DFT results

r2SCAN predicts that the potassium magnesium copper sulfide KMgCuS2 (P2/c) (at 3 gigapascals) has a volume of 21.2 Å³/atom.
r2SCAN predicts that As5B2Ga2In (R3m) (at 3 gigapascals) (remark: without LO-TO splitting) has a top optical phonon of 640 cm-1.
PET-OMat-S (machine-learned potential) gives GeSi5 (I-4m2) (at 1 gigapascals) a volume of 20.6 Å³/atom.
r2SCAN gives BaCu2Ni (R3m) (on the lattice of BaIr2Ni) a phonon-limited resistivity at 300 K of 12.2 μΩ cm.
r2SCAN gives the tantalum vanadium carbide TaV5C3 (R3) (lattice parameters set to TaNb5C3 values) a mean distance to the nearest neighbour of 2.119 Å and a mean distance from the V site to its 3 nearest neighbours of 2.114 Å.
PBEsol gives intermetallic SrLaInSn (F-43m) (remark: without LO-TO splitting) a top optical phonon of 125 cm-1.
r2SCAN+rVV10 predicts that NiPSe3 (nickel phosphorus triselenide) (C2/m) ((001) biaxial strain, ε = +1.2%) (remark: not the ground state) has a lowest optical phonon at the zone centre (negative if imaginary) of 78.16 cm⁻¹.
r2SCAN gives AgAlSeTe (Pm) a mean distance from Te to its 4 nearest neighbours of 2.702 Å and a mean distance from Se to its 4 nearest neighbours of 2.570 Å.
revM06 predicts that Sr4Mg4Si3Ge (Pm) (remark: doubtful: it includes the strain energy of another functional's geometry) has an energy of mixing from SrMgSi and SrMgGe in the Pnma structure of 0.087 meV/atom.
MS0 gives the yttrium titanium nitride YTi2N3 (I4/mmm) (lattice parameters set to YZr2N3 values) a calculated band gap of 0.00 eV.
EAM (force field) gives ordered W0.75Mo0.25Ta2 (Immm) (remark: without LO-TO splitting) a top optical phonon of 208 cm-1.
HSE06 predicts that the magnesium hafnium oxide Mg6HfO8 (Fm-3m) has a calculated smallest direct gap of 6.252 eV.